[GGA-PBEsol] B3 calcium telluride, at 1.5 GPa: enthalpy per atom referenced to the NiAs-type polymorph = 380.7 meV/atom